[DFT-LDA] Cd2MgTe5Zn2 (R3m): hole mass (harmonic mean over directions) = 0.210 m_e
[DFT (PBE)] ScAl5N6 (P31m) (remark: doubtful): hole mass (harmonic mean over directions) = 1.154 m_e
[DFT (PBE)] YLuSi2O7 (C2) (remark: doubtful): hole mass (harmonic mean over directions) = 2.598 m_e
[PBE+D3(BJ)] WMoSe3Te (Pmn21): hole mass (harmonic mean over directions) = 1.115 m_e
[DFT (PBEsol)] ordered LiSe0.25S0.75 (P3m1): hole mass (harmonic mean over directions) = 0.768 m_e, highest zone-centre vibration of the computed cell = 440.1 cm⁻¹, energy of mixing from LiS and LiSe in the P63/mmc structure = 8.989 meV/atom
[DFT-LDA] MnTiI6 (R3) (remark: doubtful: the gap is so narrow that the bands may be inverted): hole mass (harmonic mean over directions) = 0.998 m_e
[PBE+U] BaSrZrTiO6 (F-43m) (remark: doubtful): hole mass (harmonic mean over directions) = 1.197 m_e
[vdW-DF-cx] gamma-GaSe: hole mass (harmonic mean over directions) = 0.262 m_e [experimental value: GaSe (phase not stated): hole mass 0.5 m_e (density-of-states, approximate value, p-type, Hall constant)]